First-principles data

cubic FeGe2TaO6 (Fm-3m) / DFT-PBE / maximum site-projected spin moment: 0.904 μ_B
Hf3ZrO8 (Amm2), Ta substituting for Hf (site 1 of 2), 1 in 6 / DFT-PBEsol (remark: doubtful: two programs disagree under PBEsol) / maximum site-projected spin moment: 0.607 μ_B